Simulation summary

[r2SCAN on HSE06 geometries] bixbyite In₂O₃, Fᵢ-Zr_In complex, charge +1, spin 1/2, on the In site with 6 O at a mean 2.19 Å, about C1 symmetry, nucleus: O with 4 In at 2.13 to 2.23 Å, 2.62 Å from the atom with the most spin (remark: a lower, rearranged state exists): ¹⁷O quadrupole coupling constant = -0.73 MHz, atomic spin population (Voronoi partitioning) = 0.101 electrons
[r2SCAN on HSE06 geometries] α-quartz O₂Si [P3₂21], Ga_Si-Al_Si complex, charge -1, spin 1/2, about C1 symmetry, nucleus: O with 1 Al at 1.82 Å and 1 Ga at 1.90 Å, with the most spin: ¹⁷O quadrupole coupling constant = -14.1 MHz, atomic spin population (Voronoi partitioning) = 0.861 electrons
[r2SCAN on HSE06 geometries] α-quartz GeO2 [P3121], Al on Ge's site next to P on Ge's site, charge +1, spin 1/2, about C1 symmetry, nucleus: O with 1 Al at 1.69 Å and 1 Ge at 1.72 Å, 2.73 Å from the atom with the most spin (remark: HSE06, which gave the structure, may spread the hole too far): ¹⁷O quadrupole coupling constant = -5.29 MHz, atomic spin population (Voronoi partitioning) = 0.098 electrons
[r2SCAN on HSE06 geometries] monoclinic HfO₂, Sc_Hf-Mg_Hf complex, charge 0, spin 1/2, about C1 symmetry, nucleus: O with 1 O at 1.33 Å, 1 Mg at 2.28 Å and 1 Hf at 2.31 Å, 1.33 Å from the atom with the most spin (remark: the sign means little, as η is near 1): ¹⁷O quadrupole coupling constant = 14.6 MHz
[r2SCAN on HSE06 geometries] zinc-blende GaP [F-43m], Si_Ga-O_P complex, charge +1, spin 1/2, about Cs symmetry, nucleus: O with 1 Si at 1.64 Å and 1 Ga at 2.00 Å, part of the defect, 2.96 Å from the atom with the most spin (remark: this charge is never the stable one): ¹⁷O quadrupole coupling constant = -5.21 MHz, atomic spin population (Voronoi partitioning) = 0.085 electrons
[PBEsol on HSE06 geometries] cubic Y2O3 [Ia-3], Ge on Y's site next to Zr on Y's site, charge +1, spin 1/2, on the Y site with 6 O at a mean 2.28 Å and the Y site with 6 O at a mean 2.28 Å, about C1 symmetry, nucleus: O with 1 Zr at 2.00 Å and 2 Y at 2.21 to 2.30 Å, 3.04 Å from the atom with the most spin (remark: this charge is never the stable one; the sign means little, as η is near 1): ¹⁷O quadrupole coupling constant = -1.11 MHz
[DD-PBE0 on HSE06 geometries] ZrSiO4 [I41/amd], Y on Zr's site, charge +1, spin 1, about C1 symmetry, nucleus: O with 1 Si at 1.66 Å and 2 Zr at 2.22 to 2.29 Å, 6.87 Å from the atom with the most spin (remark: the sign means little, as η is near 1): ¹⁷O quadrupole coupling constant = 4.20 MHz
[r2SCAN on HSE06 geometries] alpha-Al₂O₃ [R-3c], Si_Al-Ca_Al complex, charge -1, spin 1/2, about C1 symmetry, nucleus: O with 1 Si at 1.75 Å and 3 Al at 1.87 to 2.15 Å, 1.75 Å from the atom with the most spin (remark: this charge is never the stable one): ¹⁷O quadrupole coupling constant = -3.17 MHz, atomic spin population (Voronoi partitioning) = 0.054 electrons
[r2SCAN on HSE06 geometries] HfO₄Si [I4₁/amd], Co_Hf center, charge -3, spin 1, about C2v symmetry, nucleus: O with 1 Si at 1.63 Å and 2 Hf at 2.05 to 2.38 Å, 4.57 Å from the atom with the most spin, mean of 2 alike: ¹⁷O quadrupole coupling constant = -2.74 MHz, atomic spin population (Voronoi partitioning) = 0.002 electrons
[HSE06] B1 MgO, Sc_Mg-Ga_Mg complex, charge -1, spin 1/2, about C2v symmetry, nucleus: O with 5 Mg at 2.03 to 2.13 Å and 1 Sc at 2.20 Å, 2.2 Å from the atom with the most spin, mean of 2 alike (remark: the sign means little, as η is near 1): ¹⁷O quadrupole coupling constant = -0.76 MHz, EFG asymmetry parameter η = 0.90
[r2SCAN on HSE06 geometries] monoclinic O₂Zr [P2₁/c], V_O-Al_Zr complex, charge 0, spin 1/2, on the O site with 3 Zr at a mean 2.09 Å, about C1 symmetry, nucleus: O with 3 Zr at 2.05 to 2.15 Å, 4.55 Å from the atom with the most spin: ¹⁷O quadrupole coupling constant = 1.79 MHz, atomic spin population (Voronoi partitioning) = 0.048 electrons
[r2SCAN on HSE06 geometries] β-Ga₂O₃ [C2/m], Ca_Ga-Al_Ga complex, charge 0, spin 1/2, on the Ga site with 6 O at a mean 2.00 Å and the Ga site with 6 O at a mean 2.00 Å, about C1 symmetry, nucleus: O with 1 Ga at 1.92 Å, 1 Al at 1.96 Å and 1 Ca at 2.32 Å, with the most spin: ¹⁷O quadrupole coupling constant = -11.1 MHz, atomic spin population (Voronoi partitioning) = 0.693 electrons
[r2SCAN on HSE06 geometries] HfO₄Zr [Pc], Ta_Hf-Al_Hf complex, polar orthorhombic phase, Hf and Zr in alternate (001) planes, charge +1, spin 1/2, about C1 symmetry, nucleus: O with 2 Hf at 2.02 to 2.22 Å and 1 Zr at 2.15 Å, 2.68 Å from the atom with the most spin: ¹⁷O quadrupole coupling constant = 1.65 MHz, atomic spin population (Voronoi partitioning) = 0.068 electrons
[r2SCAN on HSE06 geometries] wurtzite ZnO [P63mc], Os on Zn's site, charge +1, spin 3/2, about Cs symmetry, nucleus: O with 4 Zn at 1.97 to 1.98 Å, 3.44 Å from the atom with the most spin (remark: the ground state is unsure): ¹⁷O quadrupole coupling constant = 0.35 MHz, atomic spin population (Voronoi partitioning) = 0.035 electrons
[r2SCAN on HSE06 geometries] N₂OSi₂ [Cmc2₁], B_Si-B_Si complex, charge -1, spin 1/2, about C1 symmetry, nucleus: O with 1 B at 1.47 Å and 1 Si at 1.61 Å, 2.51 Å from the atom with the most spin: ¹⁷O quadrupole coupling constant = -6.46 MHz, atomic spin population (Voronoi partitioning) = 0.031 electrons